Compound; Space group; System; Functional; Near-Fermi-level density of states (DOS, window half-width ≈ 0.2 eV) [states/eV per atom]
CrB4 (chromium boride); Immm; +1.6% (001) biaxial strain, out-of-plane dimension fixed; DFT-LDA; 0.134